First-principles data

[SevenNet-0 (machine-learned potential)] Ba2 In1 O6 Sb1 in Fm-3m: heat of formation = -2.18 eV/atom
[MACE-MPA-0 (machine-learned potential)] PtAl6 in C2/m: heat of formation = -0.26 eV/atom
[r²SCAN] F9 Lu2 Sc1 in R-3: heat of formation = -4.27 eV/atom
[r²SCAN] Mg1 Pb1 Sn1 Te3 in Imm2: heat of formation = -0.56 eV/atom
[OFR2] Ba1 F1 Pt1 in R-3m (remark: doubtful: it includes the strain energy of another functional's geometry): heat of formation = -2.28 eV/atom
[r²SCAN] N4 Nb1 Ti1 Zr2 in Pmm2: heat of formation = -1.68 eV/atom
[GGA-PBEsol] As5 Ga6 P1 in C222: heat of formation = -0.33 eV/atom
[SCAN] RhBiS in P213: heat of formation = -0.48 eV/atom
[BEEF-vdW] As1 Mg1 Sb1 Sn1 in R3m: heat of formation = -0.24 eV/atom
[HSE06] Ge3Si5 in R3m: heat of formation = 0.02 eV/atom
[GGA-PBEsol] ordered Sc0.5Al0.5N in P2/m: heat of formation = -1.61 eV/atom
[GGA-PBEsol] Mg4 O3 S2 Sr1 in Cm: heat of formation = -2.11 eV/atom